Compound & System & Method & Remark & C_Q(¹⁷O) [MHz] & Asymmetry parameter of the nuclear quadrupole interaction \\
\hline
amorphous InGaZnO4 & O atom (bonded to 3 Ga; 2.99 Å from the defect) at an O vacancy holding two H (charge +2; as one H on metal and a hydroxyl; the missing O was bonded to 1 In, 1 Ga and 1 Zn; nearest metals Ga at 1.8 Å, In at 2.4 Å, Zn at 2.5 Å, Zn at 3.0 Å and Ga at 3.6 Å) & r²SCAN & such values missed their lab check; a learned potential made the glass & 6.11 & 0.29 \\